DFT results

ZrO2 (zirconia) (P42/nmc, no. 137), Gd replacing Zr (GdZr) by DD-RSH-CAM → off-centre displacement of the Gd atom at charge +1 0.08 Å